According to r²SCAN+rVV10, the reaction C4H9S* + H2O → BuSH + OH* at a full inhibitor layer of butanethiol (bound by BuSH + OH* → C4H9S* + H2O; 2.7 per nm²) on amorphous TiO2 with 4.1×10¹⁴ OH/cm² (supercell area of 1.46 nm²) (remark: one patch of a glass that a learned potential made) has a H-S distance at the transition state (a bond that the reaction forms) of 1.55 Å, a O-Ti distance at the transition state (a bond that the reaction forms) of 1.98 Å, a O-H distance at the transition state (a bond that the reaction breaks) of 1.31 Å, a S-Ti distance at the transition state (a bond that the reaction breaks) of 2.68 Å, a lower bound on the transition state's imaginary frequency of 832 cm-1 and a zero-point correction to the transition-state energy (relative to the separated reactants) of -0.06 eV.
At the r²SCAN+rVV10 level, the reaction C4H9S* + H2O → BuSH + OH* at a full inhibitor layer of butanethiol (bound by BuSH → C4H9S* + ½ H2; 5.6 per nm²) on pristine TiN(100) (supercell area of 1.78 nm²) shows a H-S distance at the transition state (a bond that the reaction forms) of 1.51 Å, a O-H distance at the transition state (a bond that the reaction breaks) of 1.33 Å, a S-Ti distance at the transition state (a bond that the reaction breaks, shorter of two) of 2.63 Å, a S-Ti distance at the transition state (a bond that the reaction breaks, longer of two) of 3.72 Å, a lower bound on the transition state's imaginary frequency of 512 cm-1 and a zero-point correction to the transition-state energy (relative to the separated reactants) of -0.04 eV.